DFT results

CoNi [#194]; PBEsol; ΔEf: 0.01 eV per atom
W₃VS₂Se₆ [#6]; PBE+D3(BJ); ΔEf: -0.67 eV per atom
YHf2Zr [P-6m2]; LAK; ΔEf: 0.10 eV per atom
Cd₆As₃P [#166]; PBEsol; ΔEf: 0.13 eV per atom
RuNi₃Si₈ [#123]; r2SCAN; ΔEf: -0.37 eV per atom
CaMg₂ [#139]; PBEsol; ΔEf: -0.06 eV per atom [measured: CaMg2 (P63/mmc): formation enthalpy = -9.7 kcal/mol (298 K)]
La₂TiRuO₆ [#123]; r2SCAN (remark: doubtful: it includes the strain energy of another functional's geometry); ΔEf: -2.97 eV per atom
RuMoN2 [R-3m]; SevenNet-0 (machine-learned potential); ΔEf: 0.33 eV per atom
Mg2CuZnO4 [P4/mmm]; r2SCAN; ΔEf: -2.08 eV per atom
Ge₄SSeTe₂ [#6]; LDA (remark: doubtful: it includes the strain energy of another functional's geometry); ΔEf: -0.12 eV per atom
Pb₅Ge₃O₈ [#8]; LDA (remark: doubtful: it includes the strain energy of another functional's geometry); ΔEf: -1.21 eV per atom
ScGa₃C₃ [#187]; PET-OMat-S (machine-learned potential); ΔEf: 0.60 eV per atom
NdNiGe3 [Cmmm]; PBE; ΔEf: -0.60 eV per atom
YScInN3 [Imm2]; PET-OMat-S (machine-learned potential); ΔEf: -1.13 eV per atom
4H-carborundum; PBE+rVV10L (remark: doubtful: it includes the strain energy of another functional's geometry); ΔEf: -0.27 eV per atom [measured: formation enthalpy = -66.6 kJ/mol (4H)]
TaVGe₂ [#166]; PET-OMat-S (machine-learned potential) (remark: not the ground state); ΔEf: 0.09 eV per atom
ReTe2 [P63/mmc]; SevenNet-0 (machine-learned potential) (remark: doubtful: it includes the strain energy of another functional's geometry); ΔEf: 0.04 eV per atom
NbVCSi [#123]; MACE-MPA-0 (machine-learned potential); ΔEf: -0.05 eV per atom
WMoS₂Te₂ [#187]; r2SCAN+rVV10; ΔEf: -0.56 eV per atom
HfTiW₂Si₄ [#25]; rev-vdW-DF2; ΔEf: -0.20 eV per atom
Pb₃Si [#156]; LAK (remark: doubtful: it includes the strain energy of another functional's geometry); ΔEf: 0.39 eV per atom
HgZnSSe [P3m1]; LDA; ΔEf: -0.49 eV per atom
VSnO₄ [#30]; rSCAN; ΔEf: -2.23 eV per atom
Zr₂SC MAX phase; PBEsol; ΔEf: -1.52 eV per atom